DFT results

Formula  Space group  Functional  D(E_F) [per eV per atom]
Mg3Ag2Zn2P4 (magnesium silver zinc phosphide)  P-3m1, no. 164  r2SCAN  0.090
Ba4Y2Cu5PdO14  Fmmm, no. 69  r2SCAN+U  0.18
Sr3Au4Ga4 intermetallic  Immm, no. 71  r2SCAN  0.51
V2Co3Ga intermetallic  Cmmm, no. 65  r2SCAN  0.33